First-principles data

Compound  Space group  System  Method  Density of states within about 0.2 eV of the Fermi energy [states/eV per atom]
NaYAgIn  P4mm  -  LDA  0.650
SnMoS4  Pmmn  nanosheet, 2 ML  LDA  0.375